EAM (force field) predicts that tetragonal AgAl$_{2}$Cu (110) (P4mm) (4.0 Å film) has a specific surface energy of 1.19 J m⁻². DFT-PBE predicts that the (100) surface of ZrGe (Pnma) (7.0 Å film) (remark: doubtful: it includes the strain energy of another functional's geometry) has a specific surface energy of 2.01 J m⁻². PBE+D3(BJ) gives a two-dimensional structure of monoclinic HfSe$_{2}$SnTe$_{2}$ (Pm) (2 layers) a mean nearest-neighbour distance of 2.745 Å, a thickness between the outermost atoms of 9.937 Å and an average interlayer spacing of 6.513 Å. Experimentally, TiN (Fm-3m) has a formation enthalpy of -336.6 kJ/mol (face-centred cubic, 298 K). DFT-PBEsol gives rock-salt TiN (Fm-3m) (remark: doubtful: it includes the strain energy of another functional's geometry) an E$_{form}$ of -1.95 eV atom⁻¹. DFT-r2SCAN gives a neutral Ge vacancy in zinc-blende SiGe (F-43m) (32-atom cell, Ge-rich) an energy of formation of 4.16 eV. DFT-PBEsol predicts that orthorhombic PPd$_{3}$ (010) (Pnma) (7.4 Å film) has an electronic density of states near the Fermi level (within about 0.2 eV) of 0.368 states/eV per atom. DFT-PBE predicts that tetragonal CoGa$_{2}$Ru (110) (P4/mmm) (8.2 Å film) has a work function Φ of 4.78 eV. PET-OMAD-S (machine-learned potential) predicts that rhombohedral BiGa$_{2}$Sb (11$\bar{2}$0) (R3m) (4.5 Å film) has a specific surface energy of 0.39 J m⁻². DFT-HSE06 predicts that a neutral arsenic vacancy defect in wurtzite aluminum arsenide (36-atom cell) has a total spin magnetic moment of the cell of 1 μ_B and a highest spin magnetic moment among all atomic sites of 0.133 μ_B. PET-OMat-S (machine-learned potential) gives the (11-20) surface of Ga2Al2P3As (R3m) (5.9 Å film) a specific surface energy of 0.80 J m⁻². optB86b-vdW gives rhombohedral GePt$_{2}$SiTi$_{2}$ (R3m) (remark: doubtful: it includes the strain energy of another functional's geometry) an E$_{form}$ of -0.89 eV atom⁻¹. MACE-MPA-0+D3(BJ) (machine-learned potential) gives yttrium at the strontium position in orthorhombic H$_{4}$O$_{3}$Sr (Pmc2$_{1}$) (1 in 4) a substitution energy of -0.89 eV.